Computed values

| Formula | Symmetry | Case | Theory | Result |
|---|---|---|---|---|
| Zn2SeTe | P-4m2 | +1% biaxial strain in the (100) plane | Stillinger-Weber (force field) | E_strained − E_unstrained 1.994 meV per atom; half-trace of the in-plane stress tensor (compression negative) 1.219 GPa |
| Cd1 Se1 Te1 Zn1 | #25 | +1% isotropic strain within the (001) plane | HSE06@PBE | computed VBM–CBM gap 1.53 eV |
| Br1 Cl2 Cs3 I1 Rb1 | #123 | - | PET-OMat-S (machine-learned potential) | mean atomic volume 49.1 Å³/atom |
| boron nitride | - | freestanding sheet | DFT (PBEsol) | computed VBM–CBM gap 4.60 eV |